Simulation summary

Crystal & Case & Functional & Remark & Formation energy with E$_{F}$ at the electrode Fermi level, relative to N$_{2}$ molecules [eV] \\
\hline
an N vacancy in a stack of amorphous HfO2 between TiN(001) electrodes & 4.2 Å inside the electrode from interface 1, at a site bonded to 6 Ti, 8.6×10¹³ per cm² & r²SCAN & one site in one model; not checked against measurements & 2.94 \\